First-principles data

With PBEsol, we obtain for a neutral Se vacancy (Vac_{Se}) (site 4 of 4) in a sheet of WV3Se8 (36 atoms per supercell) a DOS within ~0.4 eV of E_F of 0.538 states/eV per atom, a spin polarization near the Fermi level of -2.95 %, a net magnetic moment of the simulation cell (spin only) of 2.643 μ_B and a largest local spin magnetic moment μ_spin of 0.374 μ_B.